When Ir5Al7 [P3m1] is calculated with GGA-PBEsol, the V/N is 14.5 A^3/atom.
When MgMo5S8 [F-43m] is calculated with GFN1-xTB (tight binding), the V/N is 19.9 A^3/atom.